Task: estimate the DFT-LDA result for monoclinic ordered In0.1Ga0.7Al0.2As0.2Sb0.8 [#6] (remark: doubtful: it includes the strain energy of another functional's geometry).
Answer: energy of mixing ΔE_mix (reference states: In4AlAsSb4 and Ga4AlAsSb4, both in space group R3m) 8.678 meV/atom